Simulation summary

α-cristobalite SiO<sub>2</sub>(101) surface with 4.9 single silanol groups per nm², C atom (in C2H5Cl2HfO2; bonded to 2 H, O and C; one of 2 alike) of the adsorbed product of the step O-HfCl3* + glycol → O-HfCl2(OCH2CH2OH)* + HCl (earlier: HfCl4 binds at O-H and loses Cl as HCl), areal coverage of 0.61 per square nanometer; r2SCAN ΔSCF on r2SCAN+rVV10 geometries (remark: its lab check passed, but had no case like this; the product may have lower forms); E<sub>B</sub>(C 1s) (adsorbate-free surface E<sub>vac</sub> = 0, calibrated to one experimental line) 292.56 eV